Formula & Symmetry & System & Functional & Result \\
\hline
WTiMo2Se7S & P1 & close pair & r2SCAN+D3(BJ) & unit-cell edge length a 6.630 Å; unit-cell edge length b 6.665 Å; lattice parameter c 13.21 Å; minimum distance between the two sulfur atoms 3.082 Å \\
MgBi2O4 & C2/m & - & HSE06 & unit-cell edge length a 10.34 Å; unit-cell edge length b 3.365 Å; lattice parameter c 6.727 Å; ρ 7.930 g/cm^3; mean distance to the closest neighbouring atom 2.088 Å; β angle of the conventional unit cell 115.0 ° \\
2H-tungsten(IV) selenide & - & Si incorporated on the Se sublattice, 1 in 16 & r2SCAN+rVV10 & unit-cell edge length a 3.322 Å; lattice parameter c 12.97 Å; average distance from the dopant site to its 3 nearest neighbors 2.399 Å; relative change in volume per atom -0.068 % \\
GaRu3Ti2 & #164 & In incorporated on the Ga sublattice, 1 in 6 & r²SCAN & unit-cell edge length a 4.323 Å; lattice parameter c 10.55 Å; average distance from the dopant site to its 14 nearest neighbors 2.853 Å; relative change in volume per atom 1.193 % \\
GaRhHfMg & #216 & - & r²SCAN & unit-cell edge length a 6.441 Å \\
AgRh4La2As3 & #115 & - & r²SCAN & unit-cell edge length a 4.210 Å; lattice parameter c 10.60 Å \\
Pd3Pt4Ir & #12 & - & r²SCAN & unit-cell edge length a 5.514 Å; unit-cell edge length b 5.514 Å; lattice parameter c 8.344 Å \\
A15 Nb3Ge & Pm-3n & Sc substituting for Ge, 6.25% Sc & r²SCAN & unit-cell edge length a 5.156 Å; average distance from the dopant site to its 12 nearest neighbors 2.946 Å; relative change in volume per atom 0.480 % \\